First-principles data

We ran r2SCAN+rVV10 on Ag2HgSnS4 [Pmn21] and found that its calculated VBM–CBM gap is 0.35 eV. Experiment gives it a band gap of 1.32 eV (wurtzite-stannite).